At the HSE06 level, chalcopyrite LiInTe2 shows a calculated Eg^dir of 2.30 eV and a calculated band gap with SOC of 2.01 eV. As measured, it has a band gap of 1.46 eV (chalcopyrite) and a band gap of 1.5 eV (tetragonal, direct).